Calculated properties

Crystal; Space group; Case; Functional; Remark; Result
TiRuNiZn; Pmmm, No. 47; in the ScRuNiZn lattice; PBEsol+DMFT; -; "largest lasting moment of a d shell in the paramagnet 0.076 μB; largest instantaneous moment of a d shell 1.596 μB; mass enhancement of the quasiparticles 1.192"
Rb3La3S3Te2Se; Cm; -; HISS; without LO-TO splitting; highest zone-center phonon frequency 218 cm⁻¹